First-principles data

With r2SCAN, we obtain for orthorhombic Ce3Pb4Sn3 in Cmmm, No. 65 a first-neighbor distance r(Sn–Sn) of 3.06 Å, a closest Ce–Sn contact distance of 3.32 Å, a first-neighbor distance r(Pb–Pb) of 3.32 Å and a closest Ce–Pb contact distance of 3.36 Å.